First-principles data

At the GGA-PBEsol level, SnTe3 (space group P4/mmm, No. 123) shows a ΔE_f of -0.11 eV atom⁻¹.

At the r²SCAN level, Y3Zn (space group P4/mmm) shows a ΔE_f of -0.18 eV atom⁻¹.

At the HSE level, TiCuGe (space group P4/nmm, No. 129) (remark: doubtful: it includes the strain energy of another functional's geometry) shows a ΔE_f of -0.48 eV atom⁻¹.

At the N12 level, CsB2NbO6 (space group R-3m, No. 166) shows a ΔE_f of -2.55 eV atom⁻¹.